{"formula": "tetragonal ordered RuGe0.5Sn0.5", "sg": "P4/mmm", "case": "(1 1 0) facet, 4.4 Å film", "xc": "GGA-PBEsol", "density of states N(E) averaged over approximately E_F ± 0.2 eV [states/eV per atom]": 1.294}
{"formula": "tetragonal Pt5Zn", "sg": "P4/mmm", "case": "(1 0 1) facet, 10.7 Å film", "xc": "optB88-vdW", "remark": "doubtful", "density of states N(E) averaged over approximately E_F ± 0.2 eV [states/eV per atom]": 1.191}
{"formula": "Ag4Al", "sg": "I4/m", "case": "(100) surface, 9.5 Å film", "xc": "GGA-PBEsol", "remark": "doubtful", "density of states N(E) averaged over approximately E_F ± 0.2 eV [states/eV per atom]": 0.315}
{"formula": "Zr3Rh2NiGa3", "sg": "P-62m", "case": "(10-10) surface, 12.3 Å film", "xc": "GGA-PBEsol", "density of states N(E) averaged over approximately E_F ± 0.2 eV [states/eV per atom]": 0.683}